Calculated properties

Task: estimate the rev-vdW-DF2 result for the elementary step cyclo[CCH2CH2CHCHCH2CH2CH]* + O* -> cyclo[CCH2CH2CHCCH2CH2CH]* + OH* on the Ir(111) surface (remark: not checked against measurements).
Answer: reaction energy (each species adsorbed separately) -0.21 eV

Task: estimate the optB88-vdW//r²SCAN+rVV10 result for the reaction MoO2Cl2 → MoO2Cl* + Cl* on Ru (0001), bare (surface cell area 1.01 nm²) (remark: not checked against measurements).
Answer: reaction energy (from the separated reactants to the adsorbed products, with the surface annealed) -3.57 eV

Task: estimate the rev-vdW-DF2//r²SCAN+rVV10 result for the reaction [C2H3O2]* + Ru(cymene)(chd) → [C2H3O2]Ru(cymene)* + chd (Ru(cymene)(chd) = (1,3-cyclohexadiene)(p-cymene)ruthenium) at a full inhibitor layer of acetic acid (bound by AcOH + OH* → C2H3O2* + H2O; 3.4 per nm²) on a-SiO2 with a surface OH coverage of 4.1 per nm² (surface cell area 1.45 nm²) (remark: not checked against measurements; one patch of a glass that a learned potential made; the slab has a lower form).
Answer: reaction energy (from the separated reactants to the separated products) 2.66 eV

Task: estimate the r²SCAN on r²SCAN+rVV10 geometries result for the reaction Si-O + H2O → Si-OH + H-O of one molecule with one Si-O bond in amorphous phase of Y2Si2O7 (lowest among the bonds of this kind examined) (remark: the same calculation in r2SCAN+rVV10 missed its lab check on reaction energies; a learned potential made the glass; the search is unsure in glasses with a metal).
Answer: reaction energy (from the free gas and the empty glass, negative if favourable) -0.81 eV